Simulation summary

* β-trisilicon tetranitride, silicon-site gold, charge 0, spin 1/2, about C1 symmetry, nucleus: N with 2 Si at 1.73 to 1.74 Å and 1 Au at 2.05 Å, 3.05 Å from the atom with the most spin: r2SCAN on HSE06 geometries (remark: the ground state is unsure; in a test radical the isotropic part was over 25% off the all-electron value) isotropic ¹⁴N hyperfine coupling a 15.5 MHz, axial ¹⁴N hyperfine coupling b (A∥ = a + 2b) 6.42 MHz
* sinoite (disilicon dinitride oxide), nitrogen–hydrogen defect pair (N_O–H_i), charge +1, spin 1/2, about Cs symmetry, nucleus: N with 1 H at 1.03 Å and 2 Si at 1.78 Å, part of the defect and with the most spin: r2SCAN on HSE06 geometries (remark: in a test radical the isotropic part was over 25% off the all-electron value) isotropic ¹⁴N hyperfine coupling a 30.8 MHz, axial ¹⁴N hyperfine coupling b (A∥ = a + 2b) 26.7 MHz
* zinc blende boron nitride, nitrogen-site vacancy, charge 0, spin 1/2, about D2d symmetry, nucleus: N with 4 B at 1.56 Å, 3.89 Å from the atom with the most spin, mean of 8 alike: HSE06 isotropic ¹⁴N hyperfine coupling a 0.94 MHz, axial ¹⁴N hyperfine coupling b (A∥ = a + 2b) 0.16 MHz, quadrupole coupling eQVzz/h of ¹⁴N -0.02 MHz, net spin on the atom (in its Voronoi cell) 0.002 electrons, net p spin on the atom (in its PAW sphere) 0.001 electrons
* wurtzite aluminium nitride (space group No. 186), nitrogen-site silicon, charge +2, spin 3/2, about C3v symmetry, nucleus: N with 4 Al at 1.84 to 1.90 Å, 3.39 Å from the atom with the most spin, mean of 3 alike: DD-PBE0 on HSE06 geometries isotropic ¹⁴N hyperfine coupling a 2.05 MHz, axial ¹⁴N hyperfine coupling b (A∥ = a + 2b) 0.84 MHz, quadrupole coupling eQVzz/h of ¹⁴N 0.18 MHz, net spin on the atom (in its Voronoi cell) 0.043 electrons
* wurtzite gallium mononitride, iron–vacancy defect pair (Fe_Ga–V_N), charge +2, spin 2, about Cs symmetry, nucleus: N with 3 Ga at 1.92 to 1.96 Å and 1 Fe at 1.93 Å, 1.93 Å from the atom with the most spin: HSE06 isotropic ¹⁴N hyperfine coupling a 3.40 MHz, axial ¹⁴N hyperfine coupling b (A∥ = a + 2b) 0.70 MHz, quadrupole coupling eQVzz/h of ¹⁴N -0.88 MHz, field-gradient asymmetry η 0.33, net spin on the atom (in its Voronoi cell) 0.120 electrons, net s spin on the atom (in its PAW sphere) 0.005 electrons
* bixbyite diindium trioxide, nitrogen–fluorine defect pair (N_O–F_i), charge -1, spin 1/2, about C1 symmetry, nucleus: N with 3 In at 2.13 to 2.19 Å, part of the defect and with the most spin: r2SCAN on HSE06 geometries (remark: a lower, rearranged state exists; in a test radical the isotropic part was over 25% off the all-electron value) isotropic ¹⁴N hyperfine coupling a 49.8 MHz, axial ¹⁴N hyperfine coupling b (A∥ = a + 2b) 36.6 MHz
* diamond cubic elemental silicon, germanium–nitrogen defect pair (Ge_Si–N_Si), charge 0, spin 1/2, about C3v symmetry, nucleus: N with 3 Si at 1.84 Å, part of the defect, 3.09 Å from the atom with the most spin: HSE06 (remark: sensitive to the k-mesh) isotropic ¹⁴N hyperfine coupling a 37.4 MHz, axial ¹⁴N hyperfine coupling b (A∥ = a + 2b) 2.35 MHz, quadrupole coupling eQVzz/h of ¹⁴N -3.07 MHz, field-gradient asymmetry η 0.00, net spin on the atom (in its Voronoi cell) 0.076 electrons, net s spin on the atom (in its PAW sphere) 0.012 electrons
* monoclinic hafnium(IV) oxide, nitrogen–nitrogen defect pair (N_O–N_O), charge -1, spin 1/2, on the O site with 4 Hf at a mean 2.20 Å and the O site with 4 Hf at a mean 2.20 Å, about Ci symmetry, nucleus: N with 4 Hf at 2.11 to 2.25 Å, part of the defect and with the most spin, mean of 2 alike: PBEsol on HSE06 geometries (remark: this charge is never the stable one) isotropic ¹⁴N hyperfine coupling a 14.1 MHz, axial ¹⁴N hyperfine coupling b (A∥ = a + 2b) 18.0 MHz, quadrupole coupling eQVzz/h of ¹⁴N 3.32 MHz, net spin on the atom (in its Voronoi cell) 0.387 electrons
* quartz (silicon(IV) oxide) (space group No. 154), nitrogen–copper defect pair (N_O–Cu_i), charge -1, spin 1/2, about C1 symmetry, nucleus: N with 2 Si at 1.64 Å and 1 Cu at 1.90 Å, part of the defect, 1.9 Å from the atom with the most spin: DD-PBE0 on HSE06 geometries (remark: this charge is never the stable one) isotropic ¹⁴N hyperfine coupling a 11.5 MHz, axial ¹⁴N hyperfine coupling b (A∥ = a + 2b) 1.50 MHz, quadrupole coupling eQVzz/h of ¹⁴N -1.47 MHz, net spin on the atom (in its Voronoi cell) 0.025 electrons
* wurtzite zinc monoxide (space group No. 186), nitrogen–zinc defect pair (N_O–Zn_i), charge +2, spin 1/2, about C1 symmetry, nucleus: N with 5 Zn at 1.97 to 2.20 Å, part of the defect and with the most spin: PBEsol on HSE06 geometries isotropic ¹⁴N hyperfine coupling a 12.7 MHz, axial ¹⁴N hyperfine coupling b (A∥ = a + 2b) 18.5 MHz, quadrupole coupling eQVzz/h of ¹⁴N 2.07 MHz, net spin on the atom (in its Voronoi cell) 0.407 electrons
* anatase TiO2 (space group I41/amd), N on O's site next to interstitial H, charge +1, spin 1/2, about Cs symmetry, nucleus: N with 1 H at 1.03 Å and 3 Ti at 2.07 to 2.47 Å, part of the defect and with the most spin: DD-PBE0 on HSE06 geometries (remark: this charge is never the stable one) isotropic ¹⁴N hyperfine coupling a 21.4 MHz, axial ¹⁴N hyperfine coupling b (A∥ = a + 2b) 37.4 MHz, quadrupole coupling eQVzz/h of ¹⁴N 4.98 MHz, net spin on the atom (in its Voronoi cell) 0.752 electrons